An O atom (bonded to 1 Ga and 2 Zn; 3.06 Å from the defect) at interstitial H (charge -1; as H on metal; nearest metals Ga at 1.6 Å, Zn at 3.1 Å, Zn at 3.2 Å, Ga at 3.2 Å and Zn at 3.3 Å) in low-density a-InGaZnO4 model with ρ = 5.24 g·cm⁻³ was studied in DFT (r2SCAN) (remark: not checked against measurements; a learned potential made the glass; usually not the lowest form at this charge; without the cell's charged background, about 0.2 eV higher per unit of positive charge; with the core hole its sign may differ), where its initial-state O 1s binding-energy shift (relative to its element's mean in the defect-free film) equals 0.02 eV and its initial-state O 1s binding-energy shift (relative to the same atom without the defect) equals -0.01 eV.